According to MACE-MPA-0+D3(BJ) (machine-learned potential), an atomically thin sheet of TiCl₂ (titanium(II) chloride) (space group Fmm2) (2L) has a cleaving energy of 0.41 J/m^2.